Simulation summary

ωB97M-V//r2SCAN+rVV10 predicts that the reaction N-H* + HfCp(NMe2)3 → N-Hf(C5H5)(NMe2)2* + HNMe2 (HfCp(NMe2)3 = (cyclopentadienyl)tris(dimethylamido)hafnium) at a full inhibitor layer of CF3COOH (bound by CF3COOH + NH2* → C2O2F3* + NH3; 3.4 per nm²) on amorphous Si3N4 film surface with NH2 and NH site densities of 4.3 and 4.3 nm⁻², respectively (lateral cell area: 1.16 nm²) (remark: not checked against measurements; its edge-sharing tetrahedra may be unusually reactive; one patch of a glass that a learned potential made; the slab has a lower form) has a reaction energy between isolated reactants and isolated products of 0.29 eV.
r2SCAN-D4/SMD//B3LYP-D4 with no outer waters and a literature proton hydration energy predicts that the reaction [Ga(NO3)(H2O)5]²⁺ ⇌ [Ga(NO3)(OH)(H2O)4]⁺ + H⁺ in aqueous solution (ligand, in any protonation state: nitrate) (remark: the same calculation in ωB97M-V/SMD missed its lab check; the method's mean absolute error on like measurements is 4.0 log units) has an acid dissociation constant (pKa) at 25 °C of -2.1.
harmonic transition-state theory on RPBE//rev-vdW-DF2 gives decomposition of adsorbed Ti(NH)I to adsorbed TiI and adsorbed NH on N/Ti-terminated TiN(100) a log10 of the forward rate coefficient in s⁻¹ at 200 °C of -13.4, a log10 of the forward rate coefficient in s⁻¹ at 300 °C of -8.9, a log10 of the forward rate coefficient in s⁻¹ at 400 °C of -5.7 and a lg(k_rev/s⁻¹) at 300 °C, site-normalised, unit coverages of 10.1.
optB88-vdW//rev-vdW-DF2 gives an adlayer of tmm on Ru(0001) (1.02 nm² cell, tmm: trimethylenemethane) (remark: a forced packing, past saturation; lies above a mixture of thinner and denser layers in rev-vdW-DF2) an integral formation energy per adsorbate at 4.9 nm⁻², CH4(g)/H2(g) references of 3.76 eV.
rev-vdW-DF2 gives the dissociation of adsorbed SiH2I2 into adsorbed SiHI2 and H on the Co/Si-terminated CoSi2(110) surface (remark: this method missed its lab check; it probably has a faster way to split; no saddle was found on the path) an Ea along the proposed path (from the adsorbed reactant) of 0.21 eV and a peak energy of the proposed reaction pathway with respect to the gaseous reactant of -0.76 eV.
rev-vdW-DF2 predicts that NiCp2 adsorbed on bare Rh(111) (coverage 1.01 per nm², intact) (remark: partly dissociated, with a bond stretched by over 18%; the clean slab may have lower forms) has a shortest bond length between an Ni atom of the adsorbate and an Rh atom of the surface of 2.41 Å.
ωB97M-V//PBE0-D3(BJ) gives the gas-phase reaction ZrCl3(OEt) → ZrCl3 + OEt (remark: not checked against measurements) a bond dissociation enthalpy at 298 K of 480.6 kJ/mol, a Gibbs free energy of reaction at 298 K and 1 bar of 428 kJ/mol, a Gibbs free energy of reaction at 500 K and 1 bar of 391 kJ/mol and a Gibbs free energy of reaction at 700 K and 1 bar of 354 kJ/mol.
DFT (LDA) predicts that a (100) superlattice of anatase TiO2 and SnO2 (1 and 1 cation planes in turn, stress-free, space group Pmma, the ideal anatase cell's axes, single domain at 0 K and fixed strain) (remark: the same calculation in r2SCAN+rVV10 missed its lab check) has an out-of-plane dielectric constant between fields of ±1 MV/cm of 48.9, a field-induced out-of-plane polarization at 1 MV/cm of 4.24 μC/cm2 and an energy storage density (ESD) for a cross-plane field of 1 MV/cm of 2.07 J/cm³.
transition-state theory on r2SCAN+rVV10 (no better than guessing on published processes) gives the initial uptake of (diisopropylamino)silane after the inhibitor aniline (100 Pa; a layer with a one-molecule gap in each cell wherever it stays) on bare W(110) versus amorphous SiO2 with 4.1 OH per nm² (precursor at 10 Pa) (remark: this method missed its lab check on sticking probabilities; first steps on ideal surfaces, not a film's selectivity; one patch of a glass that a learned potential made; the reference surface relaxed to a lower form; the slab has a lower form; this approach missed its lab check on selectivity; uptake on W(110) may be too high) a log10 of the uptake selectivity for W(110) over SiO2 (ratio of rates) at 150 °C of 0.0, a log10 of the uptake selectivity for W(110) over SiO2 (ratio of rates) at 250 °C of 0.4 and a log10 of the uptake selectivity for W(110) over SiO2 (ratio of rates) at 350 °C of 1.2.
PBE0-D3(BJ) on r2SCAN+rVV10 geometries gives one HF molecule in C96H54 model of a-C:H at 36 at% H (bottleneck site of one cell, centred 1.6 Å from the nearest atom of the original gas-free glass, encircled by 17 C ring atoms, nearest contact fluorine to hydrogen at 1.91 Å) (remark: not checked against measurements; the glass is a bond-switching model) a gas permeation barrier, taken as the maximum insertion energy along the easiest path through the glass with respect to the free gas of 0.75 eV and an energy barrier for diffusion along the easiest path through the glass (highest point minus lowest-energy site) of 1.22 eV.
r2SCAN ΔSCF on r2SCAN+rVV10 geometries predicts that a C atom (in C3H9Si; bonded to 3 H and Si; one of 3 alike) of the adsorbed product of the step O-H* + SiMe3(NMe2) → O-SiMe3* + HNMe2 on (111) facet of Y2O3 in the bixbyite structure, hydroxylated to 3.1 bridging OH per nm² (0.52 nm⁻² coverage) (remark: its lab check passed, but had no case like this; the product may have lower forms) has a C 1s core-electron binding energy (CEBE) from the adsorbate-free substrate's vacuum level on a scale anchored to one measured line of 288.80 eV.
DFT (r2SCAN) gives an In atom (bonded to 6 O; 3.83 Å from the defect) at an O vacancy (charge 0; the missing O was bonded to 2 In, 1 Ga and 1 Zn; nearest metals Ga at 1.6 Å, Zn at 1.7 Å, In at 2.5 Å, In at 3.2 Å and Ga at 3.8 Å) in a-InGaZnO4 at a low density of 5.24 g/cm³ (remark: such values missed their lab check, which had only other elements; a learned potential made the glass) an indium-115 quadrupolar coupling C_Q of 245 MHz and a quadrupolar asymmetry parameter ηQ of 0.70.